Computed values

With rev-vdW-DF2, we obtain for AuCl in I4₁/amd a calculated band gap E_g of 1.6 eV.